{"compound": "CH3NC adsorbed on Ni-terminated δ-Ni2Si(100) (axes b < a < c)", "method": "rev-vdW-DF2", "shortest adsorbate-to-substrate C–Ni bond distance [Å]": 1.78, "shortest adsorbate-to-substrate N–Ni bond distance [Å]": 1.98, "maximum C–N bond distance in the adsorbate [Å]": 1.45, "d(C–H) in the adsorbate [Å]": 1.10}
{"compound": "cyclo[CH2CH2CH2CH2CH2CH] adsorbed on Ni(111)", "method": "rev-vdW-DF2", "shortest adsorbate-to-substrate C–Ni bond distance [Å]": 2.00, "longest C–C bond in the adsorbed species [Å]": 1.53}
{"compound": "star-C4 adsorbed on Al/Ni-terminated NiAl(110)", "system": "star-C4: three bare carbon atoms around a fourth", "method": "rev-vdW-DF2", "shortest adsorbate-to-substrate C–Ni bond distance [Å]": 1.90, "shortest adsorbate-to-substrate C–Al bond distance [Å]": 1.96, "internal C-C bond length of the adsorbate [Å]": 1.48}